Ru(0001), with a quarter layer of O in hcp hollows (2×2), C atom (bonded to 2 H and 2 C; one of 2 alike) of intact adsorbed (benzene)(1,3-cyclohexadiene)ruthenium, coverage 0.99 per nm²; r2SCAN+rVV10; shortest C–H bond length: 1.09 Å; C-H bond length (max): 1.10 Å; length of the shortest carbon–carbon bond: 1.51 Å; longest C–C bond length: 1.53 Å; vertical position with respect to the top non-H surface atom prior to adsorption: 2.6 Å
isolated system of one neutral silicon atom and one neutral manganese atom, different orbitals for different spins, lowest state found; scalar-relativistic r2SCAN; number of spin-up minus spin-down electrons with the atoms 1 Å apart: 3; number of spin-up minus spin-down electrons with the atoms 1.3 Å apart: 3; number of spin-up minus spin-down electrons with the atoms 1.4 Å apart: 3; number of spin-up minus spin-down electrons with the atoms 1.5 Å apart: 3
wurtzite-structure AlN containing 25 at.% zinc and 8.33 at.% tungsten relative to total cations, 0 GPa, one Al32Zn12W4N48 quasirandom supercell, spatially uniform +P to −P switching through P6_3/mmc; LDA (remark: not checked against measurements; an electronic state is unsure; a structure has almost no gap, so the k-mesh may be too coarse); ferroelectric switching barrier: 173.9 meV per formula unit; E_reversed − E_initial (dopants fixed in place): 18.5 meV per formula unit
S at the coincidence interface of Mo(110) with bcc Ta(110), substituting on the most compressed Mo site, one solute atom per 0.63 nm², matched at 9:8 surface cells, rotated by 19.5°, Ta strained by 1.1% and 1.1%; r2SCAN (remark: not checked against measurements; an idealized interface, with no sites tried inside the Ta; an atom of the conductor has entered the other material); segregation energy ΔE_seg from a bulk Mo substitutional site (negative if bound): -0.08 eV
NH adsorbed on bare NiAl(110), coverage 1.08 per nm², intact; RPBE; min. d(N–Al), adsorbate N to surface Al: 1.91 Å
isolated system of one neutral oxygen atom and one neutral lead atom, different orbitals for different spins, lowest state found; scalar-relativistic r2SCAN; number of spin-up minus spin-down electrons with the atoms 1.8 Å apart: 0.00
glassy HfAl2O5, reaction Al-O + NH3 → Al-NH2 + H-O of one molecule with one Al-O bond, one representative site: d(Al–O) = 1.79 Å, attacked Al neighbors 4 O, leaving O neighbors 1 Al + 2 Hf, ∠Al–O–X = 120°, 128° from this bond; transition-state theory on r2SCAN+rVV10 (remark: not checked against measurements; a learned potential made the glass; other bonds change too; the search is unsure in glasses with a metal; rough, as the saddle's unstable mode wasn't resolved; the attacked bond doesn't fully break; a higher saddle may lie on the way; no tunnelling or back reaction); log10 per-bond rate (s⁻¹, equilibrated with 1 bar of gas, 400 °C): -15.6; log10 per-bond rate (s⁻¹, equilibrated with 1 bar of gas, 900 °C): -6.8
a-InGaO (In:Ga = 1:2), Ga atom (neighbours O at 1.86, 1.87, 1.88 and 1.89 Å; nearest metal Ga at 2.91 Å; 2.47 Å from the defect) at interstitial H (charge +1; as a hydroxyl; nearest metals Ga at 2.5 Å, In at 2.6 Å, In at 2.6 Å, In at 2.9 Å and In at 2.9 Å); r2SCAN (remark: not checked against measurements; a learned potential made the glass; includes a lasting rearrangement of the glass; without the cell's charged background, about 0.2 eV higher per unit of positive charge; with the core hole its sign may differ); Ga 1s binding energy shift without final-state effects, relative to the Ga average in the defect-free film: 0.41 eV; ΔE_B(Ga 1s, initial state) with respect to the same site in the defect-free cell: 0.25 eV
isolated system of one neutral rubidium atom and one neutral ruthenium atom, putative electronic ground state; scalar-relativistic r2SCAN; E(next) − E(lowest) for the electron configurations found at R = 1.6 Å: 0.68 eV; E(next) − E(lowest) for the electron configurations found at R = 2 Å: 0.62 eV; E(next) − E(lowest) for the electron configurations found at R = 2.2 Å: 0.01 eV; E(next) − E(lowest) for the electron configurations found at R = 2.4 Å: 0.08 eV; E(next) − E(lowest) for the electron configurations found at R = 2.6 Å: 0.11 eV
amorphous InGaZnO4 with 6.9 OH/nm², reaction O-[C3H9Si]* + HfCl4 → O-HfCl3* + [C3H9Si]Cl at a full inhibitor layer of (dimethylamino)trimethylsilane (bound by SiMe3(NMe2) + H* → SiC3H9* + C2H7N; 3.4 per nm²), in-plane cell area 1.16 nm²; r2SCAN+rVV10 (remark: one patch of a glass that a learned potential made; the slab has a lower form); transition-state Si–Cl distance (reacting atoms): 2.20 Å; transition-state Hf–O distance (reacting atoms): 2.03 Å; transition-state Si–O distance (reacting atoms): 2.33 Å; transition-state Hf–Cl distance (reacting atoms): 2.63 Å
*CH2NH2 → *CH2NH + *H on the Al/Rh-terminated RhAl(110) facet; harmonic transition-state theory on r2SCAN+rVV10//rev-vdW-DF2 (remark: the same calculation in rev-vdW-DF2 missed its lab check on barriers); log10 k_fwd (s⁻¹) at 200 °C: 4.2; log10 k_fwd (s⁻¹) at 300 °C: 5.7; log10 k_fwd (s⁻¹) at 400 °C: 6.8; log10 of the reverse rate constant in s⁻¹ at 300 °C, per site at unit coverages: 3.5
decomposition of adsorbed C6H6 to an adsorbed CCHCHCHCHCH ring and an adsorbed hydrogen atom on Ir(211); optB88-vdW//rev-vdW-DF2 (remark: the same calculation in rev-vdW-DF2 missed its lab check); reaction barrier measured from the adsorbed reactant: 1.35 eV; energy of the activated complex relative to the reactant in the gas phase: -1.12 eV